GGA-PBE gives the (111) facet of red copper oxide (Pn$\bar{3}$m) (7.5 Å film) a mean distance to the nearest neighbour of 1.859 Å, a distance between the film's outermost nuclei of 6.243 Å and a shortest distance between two atoms of 1.840 Å. GGA-PBE predicts that the (11$\bar{2}$0) facet of PdHfO$_3$ (R$\bar{3}$) (5.5 Å film) (remark: doubtful: the cells may differ in a second way, such as a distortion that only some of them made, so their differences needn't come from the stated change) has a mean distance to the nearest neighbour of 1.996 Å and a shortest distance between two atoms of 1.904 Å. GGA-PBEsol gives the (010) surface of TiSi (Cmmm) (4.1 Å film) a mean distance to the nearest neighbour of 2.601 Å, a distance between the film's outermost nuclei of 2.080 Å and a shortest distance between two atoms of 2.581 Å. PBE+D3(BJ) predicts that a nanosheet of MoSSe (Pm) (2 layers) has a mean distance to the nearest neighbour of 2.443 Å, a height between the outermost atoms of 9.528 Å and a mean spacing of the layers of 6.181 Å.